Calculated properties

Compound & Symmetry & Case & Functional & Result \\
\hline
Cu$_2$AsSe$_2$S & No. 36 & (010) slab, 7.3 Å thick film & r2SCAN & density of states within about 0.2 eV of the Fermi level 0.565 states/eV per atom \\
intermetallic MnCo & No. 51 & - & r2SCAN & volume 10.1 Å³/atom \\
tetragonal HfSrO$_3$ & - & manganese atom occupying a hafnium lattice site ($\mathrm{Mn_{Hf}}$), 1/6 substitution & PBEsol+DMFT & largest lasting moment of a d shell in the paramagnet 2.987 μB; largest instantaneous moment of a d shell 3.186 μB \\
RbEuO$_2$ (rubidium europium oxide) & No. 166 & - & BEEF-vdW & density of states within about 0.4 eV of the Fermi level 0.841 states/eV per atom; spin polarisation near the Fermi level 100 %; largest spin moment on one atom 6.088 μB \\
LaTaSi$_3$ (lanthanum tantalum silicide) & No. 194 & - & r2SCAN & density of states within about 0.2 eV of the Fermi level 0.422 states/eV per atom \\
intermetallic Mg$_8$Ag$_2$In & No. 44 & (010) slab, 21.3 Å thick film & HISS & density of states within about 0.2 eV of the Fermi level 0.306 states/eV per atom \\
HfZrTaSe6 & P3m1 & Bi substituting for Ta, 1 in 4 & r²SCAN+D3(BJ) & density of states within about 0.4 eV of the Fermi level 0.204 states/eV per atom \\
intermetallic CaPdBi & - & thin (110)-oriented layer, about 7 Å thick, with lanthanum in place of the outermost calcium & HSE12 & work function 3.75 eV \\